Ni2SrSi2 (I4/mmm, tetragonal), neutral silicon-on-nickel antisite defect (Si(Ni)), cell size N_atoms = 25 / hybrid DFT (HSE06) / density of states within about 0.4 eV of the Fermi energy 0.362 states/eV per atom
SnAu6Ag2 (Imm2, orthorhombic) / vdW-DF2 / atomic volume 21.5 Å^3/atom
6R-tantalum(IV) sulfide (R3m, rhombohedral), antimony on the sulfur site (Sb(S)) (site 1 of 4), site fraction 1/16 / BEEF-vdW (remark: doubtful: the cells may differ in a second way, such as a distortion that only some of them made, so their differences needn't come from the stated change) / density of states within about 0.4 eV of the Fermi energy 0.552 states/eV per atom
Ag2Mg5Ca (Immm, orthorhombic) / DFT (r2SCAN) / atomic volume 23.0 Å^3/atom
RuZr4 (I4/m, tetragonal) / DFT (r2SCAN) / atomic volume 20.7 Å^3/atom
AgPt2S3 (P-3m1, trigonal) / DFT (r2SCAN) / incompressibility 70 GPa
pentatitanium trisilicide (Ti5Si3) (P6_3/mcm, hexagonal) / MGGAC / density of states within about 0.4 eV of the Fermi energy 0.631 states/eV per atom
HfY2MgO6 (P2_1/c, monoclinic), (010) face, 8.5 Å slab / HISS / VBM depth below vacuum 7.29 eV
SnMgSr (Pnma, orthorhombic) / PET-OMat-S (machine-learned potential) / ΔE_f -0.57 eV/atom
AuNi2Zr2 (P4/mbm, tetragonal) / DFT (PBEsol) / stiffness matrix element C33 229.9 GPa / stiffness matrix element C44 72.21 GPa / polycrystalline Poisson's ratio ν (Hill average) 0.314 / polycrystalline longitudinal sound velocity 5.017 km s⁻¹ / polycrystalline transverse sound velocity 2.611 km s⁻¹ / Debye temperature Θ_D from the average sound velocity 346.0 K
ZnAgGd2 (P4/mmm, tetragonal), (110) face, 5.1 Å slab / DFT (r2SCAN) / electron work function 3.32 eV
Ca2Mg2Cu, (11-20) film, about 8 Å thick (on the ordered crystal's own axes), with Li for the outermost Ca / DFT (PBEsol) (remark: doubtful) / density of states within about 0.2 eV of the Fermi energy 0.481 states/eV per atom